Rb$_{2}$TiF$_{6}$ (Fm$\bar{3}$m), on the lattice of Cs2TiF6; r²SCAN; photon energy at which the absorption coefficient reaches 10 μm⁻¹: 5.870 eV; reflectivity R(λ = 589 nm): 3.822 %; real part of the complex refractive index at 589 nm: 1.486; imaginary part of the refractive index at 589 nm: 0.000; real part of the complex refractive index at 193 nm: 0.579; imaginary part of the refractive index at 193 nm: 1.246
IrNiIn4 (P4/mmm); r²SCAN; minimum optical phonon frequency ω$_{min}$ at the Γ point (imaginary modes negative): 84.59 1/cm